r2SCAN meta-GGA gives MgZn2Te3 (Cc, #9) a κ_lat along the highest-conductivity axis (T = 300 K, r²SCAN) of 12.77 W/mK.